When LaYTa₂O₈ in #5 is calculated with HSE06@PBE, the computed band gap E_g is 5.90 eV.